- reaction Mo((CH3)3CN)2(N(CH3)2)2* → Mo((CH3)3CN)(N(CH3)2)2* + (CH3)3CN* on Mo(110) precovered with 9.1 H per nm², slab area 1.75 × 10⁻¹⁴ cm² per cell: harmonic transition-state theory on optB88-vdW//rev-vdW-DF2 (remark: the same calculation in rev-vdW-DF2 missed its lab check on clean surfaces' barriers; may be too fast, as any rise to the separated fragments isn't counted) log10 of the forward rate coefficient in s⁻¹ at 200 °C 7.4, log10 of the forward rate coefficient in s⁻¹ at 300 °C 8.5, log10 of the forward rate coefficient in s⁻¹ at 400 °C 9.3, common logarithm of the reaction probability per surface collision from the gas phase at 300 °C, layer blocking not included 0.0
- the reaction RuO4* → RuO3* + O* on Ru(0001) precovered with 5.9 NH per nm², 1.02 nm² cell: harmonic transition-state theory on optB88-vdW//rev-vdW-DF2 (remark: the same calculation in rev-vdW-DF2 missed its lab check on clean surfaces' barriers; an adsorbed state may be short-lived; may be too fast, as any rise to the separated fragments isn't counted) log10 of the forward rate coefficient in s⁻¹ at 200 °C 12.4, log10 of the forward rate coefficient in s⁻¹ at 300 °C 12.5, log10 of the forward rate coefficient in s⁻¹ at 400 °C 12.5
- dissociation of adsorbed CH$_2$CHCHCH$_2$ into adsorbed CH$_2$CHCHCH and H on Rh(111): harmonic transition-state theory on RPBE//rev-vdW-DF2 log10 of the forward rate coefficient in s⁻¹ at 200 °C 7.2, log10 of the forward rate coefficient in s⁻¹ at 300 °C 8.1, log10 of the forward rate coefficient in s⁻¹ at 400 °C 8.8, log10 of the reverse reaction rate per site in s⁻¹ at unit coverages and 300 °C 7.7, reactive sticking coefficient at 300 °C (log10) -1.6
- the reaction CH3C(N)(O)N* → CH3C(O)N* + N* on Cu(111): harmonic transition-state theory on rev-vdW-DF2 (remark: this method missed its lab check on barriers) log10 of the forward rate coefficient in s⁻¹ at 200 °C 11.3, log10 of the forward rate coefficient in s⁻¹ at 300 °C 11.6, log10 of the forward rate coefficient in s⁻¹ at 400 °C 11.9, log10 of the reverse reaction rate per site in s⁻¹ at unit coverages and 300 °C 0.3
- AlH$_2$(acac)* → AlH$_2$* + acac* on RhAl(110) (Al/Rh termination), acac: acetylacetonate: harmonic transition-state theory on rev-vdW-DF2 (remark: this method missed its lab check on barriers; the barrier may be too low, as DFT didn't follow the whole path) log10 of the forward rate coefficient in s⁻¹ at 200 °C -25.0, log10 of the forward rate coefficient in s⁻¹ at 300 °C -18.3, log10 of the forward rate coefficient in s⁻¹ at 400 °C -13.6, log10 of the reverse reaction rate per site in s⁻¹ at unit coverages and 300 °C -4.6, reactive sticking coefficient at 300 °C (log10) -8.5
- acac* + CH$_3$OH* → Hacac* + CH$_3$O* on Ir(211), Hacac: acetylacetone (enol), acac: acetylacetonate: harmonic transition-state theory on r2SCAN+rVV10//rev-vdW-DF2 (remark: the same calculation in rev-vdW-DF2 missed its lab check on barriers) log10(k$_f$/s⁻¹) at 200 °C, per site at unit coverages 6.4, log10(k$_f$/s⁻¹) at 300 °C, per site at unit coverages 7.4, log10(k$_f$/s⁻¹) at 400 °C, per site at unit coverages 8.1, log10 of the reverse reaction rate per site in s⁻¹ at unit coverages and 300 °C 6.7
- dissociation of adsorbed CH$_3$CH(CH$_2$)NC(CH$_3$)N into adsorbed CH$_3$C(N)NCH(CH$_2$)CH$_2$ and H on the Al/Co-terminated CoAl(110) surface: harmonic transition-state theory on rev-vdW-DF2 (remark: this method missed its lab check on barriers) log10 of the forward rate coefficient in s⁻¹ at 200 °C 3.4, log10 of the forward rate coefficient in s⁻¹ at 300 °C 5.1, log10 of the forward rate coefficient in s⁻¹ at 400 °C 6.3, log10 of the reverse reaction rate per site in s⁻¹ at unit coverages and 300 °C 3.6
- SiCl$_3$F* dissociation into SiCl$_2$F* and Cl* on the Si-terminated C49-TiSi$_2$(021) surface (a < c < b): harmonic transition-state theory on rev-vdW-DF2 (remark: this method missed its lab check on barriers; the saddle is mainly another motion than the bond's breaking) log10 of the forward rate coefficient in s⁻¹ at 200 °C 6.7, log10 of the forward rate coefficient in s⁻¹ at 300 °C 7.6, log10 of the forward rate coefficient in s⁻¹ at 400 °C 8.3, log10 of the reverse reaction rate per site in s⁻¹ at unit coverages and 300 °C -2.0, reactive sticking coefficient at 300 °C (log10) -5.8
- the reaction Ni(CH2CHCH2)(Cp)* + H* → Ni(CH2CHCH2)* + CpH* on Ni(111): harmonic transition-state theory on optB88-vdW//rev-vdW-DF2 (remark: the same calculation in rev-vdW-DF2 missed its lab check on barriers; the path may rise further; a lower path, on which other bonds change too, may exist; only an estimate, as no saddle converged) log10(k$_f$/s⁻¹) at 200 °C, per site at unit coverages 7.3, log10(k$_f$/s⁻¹) at 300 °C, per site at unit coverages 8.1, log10(k$_f$/s⁻¹) at 400 °C, per site at unit coverages 8.7, log10 of the reverse reaction rate per site in s⁻¹ at unit coverages and 300 °C 0.6
- surface reaction Al(acac)Cl(ads) → Al(acac)(ads) + Cl(ads) on NiAl(110) (Al/Ni-terminated), acac: acetylacetonate: harmonic transition-state theory on rev-vdW-DF2 (remark: this method missed its lab check on barriers) log10 of the forward rate coefficient in s⁻¹ at 200 °C 6.4, log10 of the forward rate coefficient in s⁻¹ at 300 °C 7.6, log10 of the forward rate coefficient in s⁻¹ at 400 °C 8.5, log10 of the reverse reaction rate per site in s⁻¹ at unit coverages and 300 °C 13.1
- dissociation step Mo(OH)N(ad) → MoN(ad) + OH(ad) on β-Mo$_2$N(001) with mixed Mo/N termination: harmonic transition-state theory on rev-vdW-DF2 (remark: this method missed its lab check on barriers) log10 of the forward rate coefficient in s⁻¹ at 200 °C -1.2, log10 of the forward rate coefficient in s⁻¹ at 300 °C 1.2, log10 of the forward rate coefficient in s⁻¹ at 400 °C 2.9, log10 of the reverse reaction rate per site in s⁻¹ at unit coverages and 300 °C 9.7
- reaction Al(N(CH3)2)2* → Al(N(CH3)2)* + N(CH3)2* on Al-terminated γ-TiAl(110): harmonic transition-state theory on rev-vdW-DF2 (remark: this method missed its lab check on barriers) log10 of the forward rate coefficient in s⁻¹ at 200 °C 2.4, log10 of the forward rate coefficient in s⁻¹ at 300 °C 4.5, log10 of the forward rate coefficient in s⁻¹ at 400 °C 6.0, log10 of the reverse reaction rate per site in s⁻¹ at unit coverages and 300 °C 9.8